DFT results

formula  symmetry  method  result
monoclinic CuAlP₂S₆  P2₁, #4  r²SCAN+rVV10  bulk modulus 38 GPa
monoclinic Ga₁₆Sn₇OsO₃₂  Cm, #8  r²SCANh  net moment 0.00 μB/atom